Simulation summary

Compound; System; Theory; Remark; Electronic adsorption energy ΔE_ads, exothermic negative [eV]
trifluoroacetylacetone (enol) adsorbed on α-quartz SiO2(0001) with 9.7 geminal silanols per nm²; coverage 0.70 per nm², intact; ωB97M-V//r2SCAN+rVV10; the same calculation in r2SCAN+rVV10 missed its lab check; -0.63